{"formula": "orthorhombic MoP2", "sg": "#36", "case": "+2% isotropic strain within the (100) plane", "xc": "vdW-DF3-opt1", "mean atomic volume [Å^3/atom]": 15}
{"formula": "Na2HfO3", "sg": "C2/c", "xc": "TASK", "remark": "doubtful", "reciprocal of the direction-averaged inverse hole effective mass [m_e]": 3.245}
{"formula": "trigonal Ba2SH2", "sg": "#164", "case": "P = 1.5 GPa", "xc": "SevenNet-0 (machine-learned potential)", "mean atomic volume [Å^3/atom]": 25}
{"formula": "cubic Os3Nb", "sg": "#221", "xc": "hybrid DFT (HSE06)", "lowest ω_opt(Γ) (< 0 if imaginary) [cm-1]": 123.7}
{"formula": "beta-SiC", "case": "+1.5% isotropic strain within the (110) plane", "xc": "HSEsol", "theoretical lowest direct bandgap [eV]": 5.453, "experimental value": "unstrained SiC (3C, F-43m): smallest direct gap = 6.0 eV (298 K)"}
{"formula": "tetragonal MnLiCsTe2", "sg": "#119", "case": "-1.6% isotropic strain within the (001) plane", "xc": "HSEsol", "remark": "not the ground state; without LO-TO splitting", "highest-frequency Γ mode without LO–TO splitting [cm-1]": 330}
{"formula": "rhombohedral BeRb4P2", "sg": "#166", "xc": "PET-OMat-S (machine-learned potential)", "formation enthalpy [eV per atom]": -0.3}
{"formula": "Ga3Al4P6As", "sg": "R3m", "xc": "DFT-PBEsol", "elastic stiffness constant C13 [GPa]": 43.00, "elastic stiffness constant C33 [GPa]": 165.2, "elastic stiffness constant C44 [GPa]": 41.60, "polycrystalline Poisson's ratio ν (Hill average)": 0.262, "empirical-model Hv [GPa]": 7.147, "vL (polycrystal) [km s⁻¹]": 6.654}
{"formula": "tetragonal IrSr2H5", "sg": "#107", "xc": "DFT-PBEsol", "mean atomic volume [Å^3/atom]": 14}
{"formula": "trigonal YLa2O3", "sg": "#164", "case": "+2.4% biaxial strain in (0001), no Poisson relaxation", "xc": "hybrid DFT (HSE06)", "theoretical band gap Eg [eV]": 0.0}
{"formula": "tetragonal ZrYP2", "sg": "#123", "xc": "hybrid DFT (HSE06)", "theoretical band gap Eg [eV]": 0.0}
{"formula": "zircon-type ScVO4", "sg": "I41/amd", "xc": "WC", "formation enthalpy [eV per atom]": -3.1}